Calculated properties

crystal  space group  system  theory  remark  result
hydrogen-covered GaN(0001)  -  reaction SiH4(g) + H* → SiH3* + H2(g) (exchange with a surface group; the molecule's Si atom gives one of its own H atoms to the leaving group, and takes the surface's) at a surface Ga atom, 75% H coverage of the top-layer atoms, lateral cell area 1.05 nm²  r2SCAN+rVV10  -  zero-point correction to the adsorption energy before reaction 0.03 eV; zero-point correction to the reaction energy (from the separated reactants to the separated products) -0.09 eV
4H-silicon carbide  P63mc, no. 186  V_Si, 4H polytype, charge -4, on the Si site with 4 C at 1.88 to 1.89 Å, atom: C with 3 Si at 1.77 Å, 2.1 Å from the defect  r2SCAN ΔSCF  such values missed their lab check  core-level C 1s binding-energy shift (relative to the same site in the perfect crystal) -3.42 eV; core-level C 1s binding-energy shift (relative to the mean over C's sites in the perfect crystal) -3.45 eV; initial-state part of the C 1s shift (relative to the same site in the perfect crystal) -3.27 eV; final-state (screening) part of the C 1s shift (relative to the same site in the perfect crystal) -0.15 eV
amorphous Si28B6P4O75 (BPSG, 3 B : 2 P : 14 Si)  -  one HF molecule, at the bottleneck of one simulation cell, in a ring of 9 Si, 2 B, 2 P and 13 O atoms, centered 2.33 Å from the nearest atom of the unperturbed glass, shortest contact H–O 1.65 Å  transition-state theory on r2SCAN+rVV10  not checked against measurements; the glass is a bond-switching model; may hold only below about 10^1 Pa; for the intact gas, which may also react with the glass; uncertain by an order of magnitude or more; a real film may be far more permeable  log10 of the permeability in mol/(m s Pa) (that cell's, dilute gas, 25 °C) -12.3
scission of surface-bound CH2C(CH2)NCCH2 into surface-bound CH2C(CH2)N and CH2C on the Al termination of θ-CuAl2(001)  -  -  optB88-vdW//rev-vdW-DF2  the same calculation in rev-vdW-DF2 missed its lab check; the surface itself rearranges  activation barrier from the adsorbed reactant 1.08 eV
the gas-phase dissociation BCl2(O2CH)⁺ → BCl(O2CH)⁺ + Cl  -  -  ωB97M-V//ωB97X-D3(BJ)  not checked against measurements  dissociation energy at 0 K 1.31 eV
quartz (silica)  P3221, no. 154  V_Si, net spin moment: 0 μB for charge -2, 1 μB for charge -3  r²SCAN  a lower electronic state was found; an unsure charge correction; such values missed their lab check  relaxation energy (charge -2, from the geometry of charge -3) 2.19 eV
w-GaN:Lu with Lu at 33.3% of cation sites  -  (0001)-oriented film at -1% biaxial strain, single Ga32Lu16N48 special quasirandom structure  LDA  not checked against measurements  electromechanical coupling kt² 7.3 %
breaking of the Si-N bond by HF2⁻(aq) in SiN_x modeled as the cluster Si(OH)3-NHSiF3  -  extra explicit waters: 3, etchant: 1 M, mechanism: associative  ωB97M-V/C-PCM//B3LYP-D4  this method missed its lab check  Gibbs energy of the reactant complex relative to the separated reactants (25 °C) 3.5 kJ/mol; Gibbs energy of the first transition state relative to the separated reactants (Si-F forms and H transfer, 25 °C) 76.8 kJ/mol; Gibbs energy of the first intermediate relative to the separated reactants (adduct, 25 °C) 13.1 kJ/mol; Gibbs energy of the second transition state relative to the separated reactants (2 H transfers, 25 °C) 28.7 kJ/mol; Gibbs energy of the second intermediate relative to the separated reactants (adduct, 25 °C) 14.4 kJ/mol; Gibbs energy of the third transition state relative to the separated reactants (2 H transfers, 25 °C) 50.4 kJ/mol
amorphous indium gallium zinc oxide with an atomic ratio of In:Ga:Zn = 2:1:1  -  In atom (bonded to 5 O; to 6 O without the defect; 3.34 Å from the defect) at an O vacancy holding one H (charge -1; as H on metal; the missing O was bonded to 3 In and 1 Ga; nearest metals In at 1.8 Å, In at 2.4 Å, Ga at 2.6 Å, In at 3.5 Å and In at 3.6 Å)  r²SCAN  not checked against measurements; a learned potential made the glass; it may ionize in a larger cell; metals trap two of the electrons, and in HSE06 such forms are almost never as stable as charge +1; includes a lasting rearrangement of the glass; without the cell's charged background, about 0.2 eV higher per unit of positive charge; with the core hole its sign may differ  initial-state In 1s binding-energy shift (relative to its element's mean in the defect-free film) -0.07 eV; initial-state In 1s binding-energy shift (relative to the same atom without the defect) 0.18 eV
single Al adatom at a type-A step edge (square microfacet) of Pt(111)  -  -  transition-state theory on r2SCAN+rVV10 with PBEsol's prefactor  this method missed its lab check on barriers; the slab's magnetism may be an artefact  rate per path of hopping along the step's foot (25 °C) 0.31 s⁻¹; rate per path of hopping along the step's foot (100 °C) 150 s⁻¹; rate per path of hopping along the step's foot (250 °C) 180000 s⁻¹; rate per path of hopping along the step's foot (400 °C) 8.8e+06 s⁻¹
amorphous phase of InGaZnO4 (3 K/ps quench)  -  Zn atom (neighbours O at 1.86, 1.91 and 2.00 Å; nearest metal Ga at 2.82 Å; 1.96 Å from the defect) at an O vacancy (charge +1; the missing O was bonded to 2 In, 1 Ga and 1 Zn; nearest metals Ga at 1.5 Å, Zn at 2.0 Å, In at 2.1 Å, In at 2.6 Å and Zn at 3.3 Å)  r²SCAN  not checked against measurements; a learned potential made the glass; the isotropic part lacks core polarization; this form is never the stable one in HSE06  isotropic ⁶⁷Zn hyperfine coupling 95.0 MHz; principal ⁶⁷Zn hyperfine value (smallest in size) 85.0 MHz; principal ⁶⁷Zn hyperfine value (middle in size) 89.0 MHz; principal ⁶⁷Zn hyperfine value (largest in size) 112 MHz
CH3C(C)C(C)CH3* → 2 CH3CC* on the Ru/Si-terminated (110) surface of CsCl-type RuSi  -  -  optB88-vdW//rev-vdW-DF2  not checked against measurements  reaction energy (each species adsorbed separately) 0.97 eV